r2SCAN run on monoclinic HfO2, Hf-site W paired with Hf-site Sc, in its lowest form at each charge (remark: the supercell may bias an open shell's anisotropy; not checked against measurements) finished: slope of the formation energy with tensile biaxial strain in the (001) plane (charge -1, Fermi level at the valence band top) = 8 meV/%, slope of the formation energy with tensile strain under uniaxial stress along [100] (charge -1, Fermi level at the valence band top) = -37 meV/%
optB88-vdW//rev-vdW-DF2 run on reaction between surface-bound Ta(NH2)I3 and one hydrogen adatom to give Ta(NH2)I2 and HI, both adsorbed, on the N-terminated (10-11) face of epsilon-phase TaN (remark: this method puts whole depositions too far uphill) finished: reaction energy (each species adsorbed separately) = 2.00 eV
PBE0-D3(BJ)//ωB97X-D3(BJ) run on gas-phase proton-transfer ligand exchange between WO2Cl2 and CH3C(O)OH forming WO2(CH3C(O)O)Cl + HCl (remark: the same calculation in ωB97M-V missed its lab check on activation energies; a lower saddle may exist) finished: activation enthalpy at 298 K (from separated reactants, singlet path) = 23.4 kJ/mol
HSE06 ΔSCF on r2SCAN+rVV10 geometries run on bare (10-10) facet of hexagonal wurtzite ZnO, Br atom (bonded to 2 Zn of the surface) of reacted HBr (split into Br (on Zn) and H (on O)), coverage 0.75 per nm² (remark: not checked against measurements; other products may be lower) finished: core-level Br 3d5/2 binding-energy shift (relative to Br bonded to H in gaseous HBr) = -3.21 eV
transition-state theory on r2SCAN+rVV10 run on amorphous HfSiO4, reaction Hf-O + H2S → Hf-SH + H-O of one molecule with one Hf-O bond, at one 2.06 Å bond picked as typical, with the attacked Hf bonded to 6 O, and the leaving O to 3 Hf at angles of 111° and 115° to the bond (remark: not checked against measurements; a learned potential made the glass; other bonds change too; may be several orders of magnitude too high; the search is unsure in glasses with a metal; the attacked bond doesn't fully break; no tunnelling or back reaction) finished: log10 of the rate constant in s⁻¹ (once the molecule is beside the bond, 25 °C) = 2.9, log10 of the rate per bond in s⁻¹ (in equilibrium with the gas at 1 bar, 25 °C) = -20.7
PBEsol on HSE06 geometries run on beta-Ga2O3 (C2/m), Re on Ga's site, charge +2, spin 1, on the Ga site with 6 O at a mean 2.00 Å, about C1 symmetry, nucleus: Ga with 4 O at 1.81 to 1.90 Å, 3.42 Å from the atom with the most spin finished: quadrupole coupling eQVzz/h of ⁶⁹Ga = 29.7 MHz, net spin on the atom (in its Voronoi cell) = 0.007 electrons
HSE06 ΔSCF on r2SCAN geometries run on amorphous In-Zn oxide (In:Zn = 2:1), In atom (neighbours O at 2.01, 2.07, 2.12, 2.17 and 2.40 Å; nearest metal In at 2.93 Å; 2.29 Å from the defect) at an O vacancy (charge +2; the missing O was bonded to 3 In; nearest metals In at 2.3 Å, In at 2.3 Å, In at 2.4 Å, Zn at 3.1 Å and In at 3.6 Å) (remark: not checked against measurements; a learned potential made the glass; without the cell's charged background, about 0.2 eV higher per unit of positive charge) finished: core-level In 3d binding-energy shift (relative to its element's mean in the defect-free film) = 0.17 eV
r2SCAN+rVV10 run on a-SiO2 terminated by OH at an areal density of 4.1 nm⁻², band of the twist of CH2 bonded to C and N (mixed with the wag of CH2 bonded to C and N; one mode per cell) at the reacting site after the step O-H* + (O)2Hf(NEtMe)2* → (O)3Hf(NEtMe)* + HNEtMe (earlier: Hf(NEtMe)4 binds at O-H and loses NEtMe as HNEtMe, then the grafted group loses NEtMe as HNEtMe to another O-H), 1.5 nm² cell (remark: such values missed their lab check in r2SCAN+rVV10; one small patch, and a learned potential made the glass; the product may have lower forms) finished: harmonic wavenumber = 1339 cm-1
LDA on r2SCAN+rVV10 geometries run on hexagonal wurtzite Al0.67Sc0.33N(0001) slab between the Ti-terminated (111) surfaces of two TiN electrodes shorted together, 8 cation planes thick, ordered alloy with zigzag chains of the rarer cation, rock-salt TiN strained to fit the film, single domain, with 1/3 O added for each outermost cation at its top interface, at the top electrode (remark: the same calculation in r2SCAN+rVV10 missed its lab check; the electrode is strained by up to 5.6%; an interface reacted; sensitive to spin; carriers spilled into the film in r2SCAN+rVV10, so barriers and fields reflect a pinned band edge, not the interface; includes any change in the interface's bonding) finished: change in the electron barrier on polarization switching (pointing away from the electrode minus toward it) = -1.57 eV
TASK run on a C vacancy with added 3 H near the interface of nitrided SiO2 on the polar faces of 4H-SiC, 3.8 Å into the 4H-SiC from interface 1, the Si face, (0001), of 4H-SiC against nitrided SiO2 (remark: one site in one model; one charge is only metastable; the same calculation in HSE06 missed its lab check) finished: transition level above valence band of 4H-SiC (+3/+1) = -0.29 eV, transition level above valence band of 4H-SiC (+2/+1) = -1.44 eV
rev-vdW-DF2 run on CH2OH* on CO-precovered Mo(321), 9.0 CO nm⁻², 1.11 nm² cell (remark: the layer rearranges into a higher form than its reference, and a lower one may exist; the layer has a lower arrangement that the search missed; the search may have missed a lower arrangement of the layer) finished: net Bader charge on the adsorbate = -0.30 e, work function change on adsorption = -0.29 eV, highest harmonic wavenumber of the adsorbate = 3257 cm-1
HSE06 on r2SCAN geometries run on a-In–Ga–Zn–O with cation ratio In:Ga:Zn = 5:1:3, O atom (bonded to 3 In and 1 Zn; 3.00 Å from the defect) at two interstitial H from a split H2 (charge 0; as one H on metal and a hydroxyl; the metals nearest to either H are Zn at 1.7 Å, Zn at 2.0 Å, In at 2.5 Å, In at 2.6 Å and In at 2.6 Å) (remark: such values missed their lab check; a learned potential made the glass) finished: quadrupole coupling C_Q of ¹⁷O = 2.45 MHz
r2SCAN run on C2 Si1 Ti3 (P6_3/mmc), Si-site Ta finished: Bader charge of Ta = -0.16 e, magnetic moment of Ta = 0.11 μB, relaxation volume = 6.0 Å³, shortest Ta-Ti distance = 2.76 Å, shortest Ta-Si distance = 2.89 Å
ωB97M-V//ωB97X-D3(BJ) run on ligand redistribution SiBr4(g) + TiCl4(g) → SiBr3Cl(g) + TiBrCl3(g) (remark: not checked against measurements) finished: activation enthalpy at 298 K (from separated reactants, singlet path) = 121.0 kJ/mol
r2SCAN run on Ti at the Σ11 (332)[1-10] STGB of Al (fcc), 0.89 solute atoms per nm² (remark: this method missed its lab check) finished: segregation energy from its most stable site in bulk Al (negative if bound) (most stable site) = -0.11 eV
r2SCAN+rVV10 run on substrate-free ZrO2 film 5 cation layers thick, cut parallel to the (111) plane of the non-polar Pbcn crystal, indexed on a 5.0 × 5.6 × 5.2 Å cell, with 2 × (O replaced by NH) on each face per 48 Å² cell (remark: not checked against measurements; the Pbcn crystal isn't quite a minimum; it may have no barrier to the lower form; only metastable) finished: change from the bulk in the spacing between cation layers 1 and 2 (counted from the surface, mean of both faces) = -0.7 %, change from the bulk in the spacing between cation layers 2 and 3 (counted from the surface, mean of both faces) = 1.1 %
r2SCAN+rVV10 run on clean GaN(10-10), reaction N2H4(g) → NH2* + NH2* (dissociative adsorption; NH2 goes to the Ga atom and NH2 to the N atom) at two top atoms that face each other across a trough (bare Ga and bare N), 1.32 nm² cell (remark: not checked against measurements) finished: adsorption energy before reaction (negative if bound) = -2.18 eV, reaction energy (from the separated reactants to the product) = -1.70 eV
r2SCAN run on interstitial Ag in amorphous W2N, relaxed from the largest voids, mean over sites (remark: this method missed its lab check; a learned potential made the glass; other atoms move most in some hops; the glass settled further at some sites; an estimate, as the glass settled further at some sites; single hops understate the barrier to diffusion) finished: solution energy at the easiest hop's saddle (against bulk Ag) = 3.32 eV
rev-vdW-DF2 with HSE06 band edges run on Mg1 Se4 Zn3 (P-43m), Zn-site Rh, an ordered alloy, with the pure elements as reservoirs (remark: not checked against measurements) finished: formation energy with Fermi level in mid gap = 2.82 eV, most stable charge with Fermi level in mid gap = 0.00 e
HISS run on 4H-SiC, Si-site vanadium paired with C-site Cl, on the hexagonal site of C and the hexagonal site of Si, net spin 2 μB at charge 0 and 3 μB at charge -1, in a metastable form at charge 0 (remark: the spin is unsure; depends on the cell's size; such values missed their lab check) finished: vertical emission energy if radiative (electron capture at charge 0) = 0.07 eV, vertical photoionization energy (electron release from charge -1) = 1.08 eV, vertical emission energy if radiative (hole capture at charge -1) = 2.60 eV, vertical photoionization energy (hole release from charge 0) = 3.61 eV
HSE06 run on rutile GeO2, Ge-site Tc, charge 0, spin 3/2, about D2h symmetry, nucleus: O with 3 Ge at 1.87 to 1.92 Å, 3.46 Å from the atom with the most spin, mean of 4 alike finished: isotropic ¹⁷O hyperfine coupling a = -1.81 MHz, axial ¹⁷O hyperfine coupling b (A∥ = a + 2b) = -0.30 MHz, quadrupole coupling eQVzz/h of ¹⁷O = 8.06 MHz, field-gradient asymmetry η = 0.06, net spin on the atom (in its Voronoi cell) = 0.005 electrons, net s spin on the atom (in its PAW sphere) = 0.001 electrons
transition-state theory on r2SCAN+rVV10 run on isolated Ta adatom on Au(111) under 1.5% biaxial tensile strain (remark: not checked against measurements; the adatom is metastable, as it's lower once it enters or rearranges the surface; the prefactor is assumed, and may be tenfold off) finished: rate per path of exchange with a surface atom (25 °C) = 5e+10 s⁻¹, rate per path of exchange with a surface atom (100 °C) = 1.6e+11 s⁻¹
r2SCAN run on Si2 Ti1 (Fddd), added Cl atom, having taken the site of one Si, which it pushed off, with a the shortest axis and c the longest finished: distance from the Cl defect atom to the nearest Si site of the perfect lattice = 0.04 Å
r2SCAN run on Hf1 O4 Zr1 (Pc), H interstitial paired with Hf-site Sc, polar orthorhombic phase, Hf and Zr in alternate (001) planes, charge 0 finished: Bader charge of O (one atom 3.1 Å from the defect's centre) = -1.33 e, Bader charge of Zr (one atom 3.1 Å from the defect's centre) = 2.65 e, Bader charge of Hf (one atom 3.1 Å from the defect's centre) = 2.64 e, Bader charge of Hf (one atom 3.2 Å from the defect's centre) = 2.65 e, Bader charge of O (one atom 3.2 Å from the defect's centre) = -1.35 e, Bader charge of O (mean over 2 atoms 3.6 Å from the defect's centre) = -1.35 e
RPBE//r2SCAN+rVV10 run on fluorine-passivated α-Al2O3(0001) with 10.2 fluorine atoms per nm², reaction Al* + 3 F* + 2 H2O(g) → Al vacancy + AlF(OH)2(g) + 2 HF(g) at a top Al atom (originally bonded to 3 F and 3 O), in a rebuilt form of the surface, 1.37 nm² cell (remark: r2SCAN+rVV10 missed its lab check on which materials etch; the surface has many rebuilt forms, and lower ones may exist) finished: overall reaction energy per atom removed = 3.73 eV
r2SCAN run on an extra Pt atom in amorphous Cu50Zr50, relaxed from the largest voids, mean over sites (remark: not checked against measurements; a learned potential made the glass; other atoms move most in some hops) finished: solution energy at the easiest hop's saddle (against bulk Pt) = -0.95 eV
r2SCAN run on InN (P63mc) with Sn on 1.39% of the In sites (4.5×10²⁰ cm⁻³), periodic array of neutral dopants, at the undoped r2SCAN lattice, no spin-orbit coupling (remark: not checked against measurements) finished: band velocity relative to the undoped band's (corrected for the array's band folding, at the Fermi surface) = 1, spectral weight kept by the unfolded band (at the Fermi surface) = 99 %, share of the band on Sn (at the Fermi surface) = 0.7 %, share of the band on the replaced atom before doping (at the Fermi surface) = 0.6 %
r2SCAN run on amorphous InGaO_x (In/Ga = 2/1), O atom (bonded to 3 In; 3.92 Å from the defect) at an O vacancy holding one H (charge -1; as H on metal; the missing O was bonded to 2 In and 1 Ga; nearest metals Ga at 1.5 Å, In at 2.0 Å, In at 2.6 Å, In at 3.2 Å and Ga at 3.2 Å) (remark: not checked against measurements; a learned potential made the glass; it may ionize in a larger cell; metals trap two of the electrons, and in HSE06 such forms are almost never as stable as charge +1; without the cell's charged background, about 0.2 eV higher per unit of positive charge; with the core hole its sign may differ) finished: initial-state O 1s binding-energy shift (relative to its element's mean in the defect-free film) = -0.60 eV, initial-state O 1s binding-energy shift (relative to the same atom without the defect) = 0.10 eV
PBEsol on HSE06 geometries run on As1 Ga1, Ta interstitial, charge +1, spin 1, about C3v symmetry finished: net spin on all the As atoms = 0.61 electrons, net spin on all the Ga atoms = 0.33 electrons, net spin on all the Ta atoms = 1.06 electrons
binary-encounter-Bethe (BEB) theory on Hartree-Fock orbitals with an ωB97M-V threshold run on gaseous SeCl(NiPr2), name: chloro(diisopropylamido)selenium (remark: this method missed its lab check) finished: peak total electron-impact ionization cross section = 24.5 Å²
CCSD(T)//ωB97X-D3(BJ) run on the gas-phase dissociative ionization e⁻ + SiI(OMe)3 → SiI(OMe)2⁺ + OCH3 + 2 e⁻ (remark: not checked against measurements) finished: thermochemical threshold energy at 0 K = 11.68 eV
rev-vdW-DF2 run on the reaction IrCl(CO)3* → Ir(CO)3* + Cl* on Ir(111) precovered with 5.8 NH per nm², 1.03 nm² cell (remark: the saddle has no imaginary mode on a rigid slab) finished: Ir-Cl distance in the transition state (breaking bond) = 4.13 Å, net Bader charge on the adsorbate in the transition state = -0.71 e, zero-point correction to the forward barrier = -0.02 eV